{"formula": "bare W(110)", "case": "surface W atom (bonded to H and 10 W, and to 2 C of the adsorbate; 0.1 Å above the adsorbate-free surface's top heavy atom) beside intact adsorbed tricarbonyl(1,3-cyclohexadiene)ruthenium, coverage 0.88 per nm²", "xc": "RPBE ΔSCF on r²SCAN+rVV10 geometries", "remark": "its lab check passed, but had no case like this; partly dissociated, with a bond stretched by over 18%", "W 4f7/2 core-level binding energy relative to EF (calibrated against one experimental peak) [eV]": 31.38, "XPS chemical shift of W 4f7/2 from the substrate component [eV]": -0.01}